According to r2SCAN, fergusonite LuNbO4 in C2/c has a calculated bandgap energy of 4.09 eV. According to HSEsol, calcium-ferrite-type CaGa₂O₄ has a calculated bandgap energy of 5.28 eV. At the r2SCAN level, monoclinic LaYO₂(O₂) in Cm shows a net spin moment of 0.00 μB/atom. According to r2SCAN, monoclinic Rb₃ThF₇ in Cm has a net spin moment of 0.00 μB/atom. At the r2SCAN level, La2In3Ge3 in Pmmm shows a formation energy per atom of -0.51 eV/atom. At the r2SCAN level, stillwellite-type BaBAsO₅ shows a low-frequency dielectric constant of 8.6. According to r2SCAN, orthorhombic La₂Pt₄Ga₃ in Cmce has a r2SCAN resistivity of a square wire of width 8 nm at 300 K of 142.8 μΩ-cm. At the r2SCAN level, Ni2PdSi in P4/mmm shows a shear modulus G of 96 GPa and an elastic modulus (E) of 253 GPa. According to r2SCAN, orthorhombic TaSi in Pnma has a shear modulus G of 103 GPa and an elastic modulus (E) of 266 GPa. According to r2SCAN, the (10-14) surface of Ca2ZnGe3 in P63/mmc has a work function of 3.89 eV. At the r2SCAN level, orthorhombic Y₂CuGe₃ in Fmmm shows a 300 K resistivity of 8-nm-wide square nanowires from r2SCAN, corrected for spin-orbit interaction where applicable of 64.6 μΩ-cm, an electron Drude lifetime τ_D at T = 300 K from r2SCAN, with spin–orbit correction if any of 10.1 fs, a r2SCAN Ziman electron-phonon resistivity at 77 K, SOC-corrected where applicable of 9.73 μΩ-cm, an unscreened plasma frequency (r2SCAN, spin-orbit corrected where applicable) of 3.09 eV, a relative increase in electron-phonon resistivity with temperature at 300 K in r²SCAN (spin-orbit correction included, if any) of 0.351 % per K and a ρ_max/ρ_min over directions (r2SCAN, SOC-corrected where applicable) of 1.55. According to r2SCAN, monoclinic AlTi₂O₅ in C2/m has a K_0 of 203 GPa.